First-principles data

UAs2 (P4/nmm, tetragonal) by rVV10 (remark: in its own antiferromagnetic order) -> net magnetic moment 0.00 μB per atom
rock-salt VN (Fm-3m) by AM05 -> net magnetic moment 0.00 μB per atom